{"compound": "Ca2 Co2 O5", "space_group": "P4/mmm", "method": "DFT-r2SCAN", "remark": "not the ground state", "enthalpy of formation [eV atom⁻¹]": -2.00}
{"compound": "Pt2 Se5 Te1 Ti1", "space_group": "Cm", "method": "optPBE-vdW", "remark": "doubtful: it relaxed to a cell whose proportions differ from the given one's by over 8%", "enthalpy of formation [eV atom⁻¹]": -0.54}
{"compound": "Ru1 Sc6 Se2", "space_group": "P-62m", "method": "OFR2", "enthalpy of formation [eV atom⁻¹]": -0.88}
{"compound": "Sr2Ni3O8", "space_group": "C2/m", "method": "DFT-PBEsol", "enthalpy of formation [eV atom⁻¹]": -1.49}
{"compound": "TaS2 (tantalum disulfide)", "space_group": "P-6m2", "experimental value": "TaS2 (phase not stated): formation enthalpy = -84.6 kcal/mol (298 K)", "method": "RPA@r²SCAN", "enthalpy of formation [eV atom⁻¹]": -1.25}
{"compound": "Al1 B1 Sb2", "space_group": "R3m", "method": "SCAN", "remark": "doubtful: it includes the strain energy of another functional's geometry", "enthalpy of formation [eV atom⁻¹]": 0.29}
{"compound": "Ca1 Ge2 Pd1 Pt1", "space_group": "I-4m2", "method": "AM05", "enthalpy of formation [eV atom⁻¹]": -0.74}
{"compound": "Cl4 Cu2 Mg1", "space_group": "Aem2", "method": "DFT-r2SCAN", "remark": "doubtful: it includes the strain energy of another functional's geometry", "enthalpy of formation [eV atom⁻¹]": -1.17}
{"compound": "Al2 As3 In4 Sb3", "space_group": "P3m1", "method": "DFT-HSE06", "remark": "doubtful: it includes the strain energy of another functional's geometry", "enthalpy of formation [eV atom⁻¹]": -0.30}
{"compound": "Hg3 Mg2 S4 Se1", "space_group": "Imm2", "method": "MACE-MPA-0 (machine-learned potential)", "enthalpy of formation [eV atom⁻¹]": -0.63}
{"compound": "Cs2PbF2I4", "space_group": "I4/mmm", "method": "DFT (LDA)", "remark": "doubtful: it includes the strain energy of another functional's geometry", "enthalpy of formation [eV atom⁻¹]": -1.66}
{"compound": "Mn1 Pb2 Te4", "space_group": "R-3m", "method": "vdW-DF-cx", "remark": "doubtful: it includes the strain energy of another functional's geometry", "enthalpy of formation [eV atom⁻¹]": -0.15}